Simulation summary

tetragonal disilicon carbide (space group I-4m2, #119), neutral Si monovacancy (VSi) (next to 2 C), 54-atom simulation cell | PBEsol | density of states within about 0.4 eV of the Fermi energy: 0.156 states/eV per atom
tetragonal CuIr4La2P3 (space group P-4m2, #115), As substituting for P (AsP) (5-fold site), substituted fraction x = 1/9 | r2SCAN | density of states within about 0.4 eV of the Fermi energy: 0.380 states/eV per atom
cubic AlGa3Li8Rh4 (space group P-43m, #215), Cd substituting for Ga (CdGa), substituted fraction x = 1/6 | SCAN | density of states within about 0.4 eV of the Fermi energy: 0.310 states/eV per atom
tetragonal Rh2Ti2Y (space group I4/mmm, #139) | r2SCAN+D3(BJ)+SOC | density of states within about 0.4 eV of the Fermi energy: 0.868 states/eV per atom
tetragonal Ir2SnU2 (space group P4/mbm, #127) | LDA+SOC | density of states within about 0.4 eV of the Fermi energy: 1.893 states/eV per atom | maximum atom-resolved spin moment: 0.418 μB | magnitude of the largest atomic orbital magnetic moment: 0.796 μB
tetragonal Al6Co5Rh (space group P4/mmm, #123) | PBEsol | density of states within about 0.4 eV of the Fermi energy: 0.469 states/eV per atom
rock-salt zirconium nitride, Ce substituting for Zr (CeZr), substituted fraction x = 1/16 | LDA | density of states within about 0.4 eV of the Fermi energy: 0.378 states/eV per atom
orthorhombic Li5Sc3 (space group Cmmm, #65) | HSE12s | density of states within about 0.4 eV of the Fermi energy: 0.925 states/eV per atom | G_Hill: 7.85 GPa | Young's modulus (Voigt–Reuss–Hill average): 21.59 GPa | Poisson's ratio (Hill): 0.376 | aggregate compressional wave velocity VP: 4.921 km s⁻¹ | polycrystalline shear wave velocity: 2.196 km s⁻¹
rhombohedral MoNb2Se10Ta2 (space group R3m, #160), neutral Ta monovacancy (VTa) (site 2 of 2), 45-atom simulation cell | HISS | density of states within about 0.4 eV of the Fermi energy: 0.449 states/eV per atom
monoclinic C4O3Zr8 (space group C2/m, #12), neutral C monovacancy (VC) (site 1 of 3), 30-atom simulation cell | r2SCAN+SOC | density of states within about 0.4 eV of the Fermi energy: 0.417 states/eV per atom
tetragonal BBaPRu2 (space group I4mm, #107), neutral O at an interstitial site (O_i), 25-atom simulation cell | LDA | density of states within about 0.4 eV of the Fermi energy: 0.311 states/eV per atom
monoclinic CuMg4Pd3 (space group C2/m, #12) | PBEsol | density of states within about 0.4 eV of the Fermi energy: 0.363 states/eV per atom
tetragonal As4Ca2Ni3Pd (space group P-4m2, #115), neutral Ni monovacancy (VNi) (4-fold site), 30-atom simulation cell | HSEsol | density of states within about 0.4 eV of the Fermi energy: 0.387 states/eV per atom
Mg2B (space group P-3m1), Al substituting for B, 1 in 18 | r2SCAN+SOC | density of states within about 0.4 eV of the Fermi energy: 0.297 states/eV per atom
MgZn2-type KNa2 | BLYP | density of states within about 0.4 eV of the Fermi energy: 0.542 states/eV per atom
Ir2ZnGa (space group Fm-3m), In substituting for Ga, 1 in 8 | PBEsol | density of states within about 0.4 eV of the Fermi energy: 0.319 states/eV per atom
rhombohedral O6Pb2RuTa (space group R-3, #148), Tl substituting for Pb (TlPb), substituted fraction x = 1/6 | PBEsol | density of states within about 0.4 eV of the Fermi energy: 0.340 states/eV per atom | spin polarisation of the electronic states near the Fermi level: -48.72 % | total spin magnetic moment of the cell: 3.991 μB | maximum atom-resolved spin moment: 0.846 μB
monoclinic PtS8Sn2Ti (space group P2/m, #10) | LDA (remark: doubtful: it relaxed to a cell whose proportions differ from the given one's by over 8%) | density of states within about 0.4 eV of the Fermi energy: 0.214 states/eV per atom
monoclinic CuMg11Y (space group C2/m, #12) | LDA | density of states within about 0.4 eV of the Fermi energy: 0.458 states/eV per atom
Sr7Bi3O2 (space group I4/mmm), neutral Bi-on-Sr antisite (site 3 of 3), 24-atom cell | HSE06 | density of states within about 0.4 eV of the Fermi energy: 0.150 states/eV per atom
YSc2N3 (space group P-3m1) | BLYP | density of states within about 0.4 eV of the Fermi energy: 0.030 states/eV per atom
hexagonal FeIn2Y6 (space group P-62m, #189) | r2SCAN | density of states within about 0.4 eV of the Fermi energy: 0.820 states/eV per atom | spin polarisation of the electronic states near the Fermi level: 25.76 % | maximum atom-resolved spin moment: 2.681 μB
tetragonal FeMgP2Ru (space group I-4m2, #119), Co substituting for Ru (CoRu), substituted fraction x = 1/5 | PBEsol | density of states within about 0.4 eV of the Fermi energy: 0.520 states/eV per atom
Cd3SnS4 (space group P4/mmm), P substituting for S (next to 5 Cd and 1 Sn), 1 in 16 | LDA (remark: doubtful) | density of states within about 0.4 eV of the Fermi energy: 0.171 states/eV per atom